{"formula": "GeSe", "case": "Cl substituting for Se in a sheet, under -1% of biaxial strain in its plane, 1 in 16", "xc": "PBE+D3(BJ)", "remark": "doubtful", "work function [eV]": 3.7}
{"formula": "GeSb2Se4", "sg": "R3m", "case": "sheet, 2 layers", "xc": "r2SCAN", "remark": "doubtful", "work function [eV]": 5.8}